DFT (PBEsol) run on Sc3As2S (space group No. 71), external pressure of 5 GPa finished: density of states within about 0.2 eV of the Fermi level = 0.279 states/eV per atom
PET-OMAD-S (machine-learned potential) run on InAl2P3 (indium aluminum phosphide) (space group No. 156), external pressure of 1 GPa finished: mean lattice thermal conductivity at 300 K = 29.79 W/(m K), lattice thermal conductivity across the c axis at 300 K = 35.58 W/(m K), lattice thermal conductivity along the c axis at 300 K = 18.20 W/(m K), mean lattice thermal conductivity at 300 K with a single isotope of each element = 29.84 W/(m K)